Compound  Space group  Theory  Result
LaPtGa  Pnma, no. 62  r²SCAN  La 5d partial density of states at the Fermi level per eV per La atom 0.61; La 4f partial density of states at the Fermi level per eV per La atom 0.083; Pt 5d partial density of states at the Fermi level per eV per Pt atom 0.16; Ga 4s partial density of states at the Fermi level per eV per Ga atom 0.044; Ga 4p partial density of states at the Fermi level per eV per Ga atom 0.46
Cu3Au3Al2  Pmmm, no. 47  r²SCAN  Cu 3d partial density of states at the Fermi level per eV per Cu atom 0.098; Au 5d partial density of states at the Fermi level per eV per Au atom 0.084; Al 3p partial density of states at the Fermi level per eV per Al atom 0.41
Co6NiP4  P-6m2, no. 187  r²SCAN  Co 3d partial density of states at the Fermi level per eV per Co atom 0.56; Ni 3d partial density of states at the Fermi level per eV per Ni atom 0.23; P 3p partial density of states at the Fermi level per eV per P atom 0.10
ZrSe  Pnma, no. 62  r²SCAN  Zr 4d partial density of states at the Fermi level per eV per Zr atom 0.55; Se 4p partial density of states at the Fermi level per eV per Se atom 0.037
Rh2Pt8Sb  C2/m, no. 12  r²SCAN  Rh 4d partial density of states at the Fermi level per eV per Rh atom 1.63; Pt 5d partial density of states at the Fermi level per eV per Pt atom 0.96; Sb 5s partial density of states at the Fermi level per eV per Sb atom 0.13; Sb 5p partial density of states at the Fermi level per eV per Sb atom 0.20
Ca3Pt4Ga7  C2/m  r²SCAN  Ca 3d partial density of states at the Fermi level per eV per Ca atom 0.26; Pt 5d partial density of states at the Fermi level per eV per Pt atom 0.21; Ga 4s partial density of states at the Fermi level per eV per Ga atom 0.054; Ga 4p partial density of states at the Fermi level per eV per Ga atom 0.33
B2 LuAu  Pm-3m  r²SCAN  Lu 5d partial density of states at the Fermi level per eV per Lu atom 0.53; Lu 4f partial density of states at the Fermi level per eV per Lu atom 0.001; Au 5d partial density of states at the Fermi level per eV per Au atom 0.072
Ba2SrIn  P4mm  r²SCAN  Ba 5d partial density of states at the Fermi level per eV per Ba atom 0.30; Sr 4d partial density of states at the Fermi level per eV per Sr atom 0.24; In 5s partial density of states at the Fermi level per eV per In atom 0.028; In 5p partial density of states at the Fermi level per eV per In atom 0.44